First-principles data

Q: What does transition-state theory on ωB97M-V//r2SCAN+rVV10 give for (cyclopentadienyl)tris(dimethylamido)hafnium adsorbed on amorphous SiO2 surface with an OH density of 4.1 nm⁻² (1.45 nm² periodic slab model) (remark: not checked against measurements; one patch of a glass that a learned potential made; the slab has a lower form)?
A: The activation energy of non-dissociative desorption at 250 °C (Arrhenius) is 1.23 eV, the log10 of the rate constant for non-dissociative desorption in s⁻¹ at 150 °C is 6.0, the log10 of the rate constant for non-dissociative desorption in s⁻¹ at 250 °C is 8.8, the log10 of the rate constant for non-dissociative desorption in s⁻¹ at 350 °C is 10.7 and the log10 of the rate constant for non-dissociative desorption in s⁻¹ at 450 °C is 12.0.